DFT results

TASK gives an H interstitial near where Al2O3 meets the (0001) face of Al0.25Ga0.75N (amorphous Al2O3 side of interface 2, 4.6 Å in, Al0.25Ga0.75N N face (000-1), bonds to 1 O when q = +1, to 1 Al when q = -1) (remark: one site in one model; one charge is only metastable; its depth differs with its charge; the same calculation in HSE06 missed its lab check) a thermodynamic charge transition level ε(+1/0) referenced to the Al0.25Ga0.75N valence band maximum of 4.47 eV.
HISS gives a Ga vacancy near the interface of Si3N4 on the polar faces of Al0.25Ga0.75N (site 5.8 Å inside Al0.25Ga0.75N from interface 1, where the metal face (0001) of Al0.25Ga0.75N meets Si3N4, with 4 N nearest neighbours) (remark: one site in one model; a metastable level in HSE06; a broken-symmetry spin state; the same calculation in HSE06 missed its lab check) a thermodynamic charge transition level ε(+1/0) referenced to the Al0.25Ga0.75N valence band maximum of 1.70 eV.
HISS gives interstitial O near SiO2-covered polar faces of Al0.25Ga0.75N (2.4 Å into the Al0.25Ga0.75N from interface 2, the N face, (000-1), of Al0.25Ga0.75N against SiO2, bonded to 2 Al + 2 Ga at charge +2, bonded to 2 Al + 1 Ga at charge -2) (remark: one site in one model; includes a wider rearrangement of the stack; the defect moves or rebonds away from this site; the same calculation in HSE06 missed its lab check) a thermodynamic charge transition level ε(+2/0) referenced to the Al0.25Ga0.75N valence band maximum of 1.96 eV.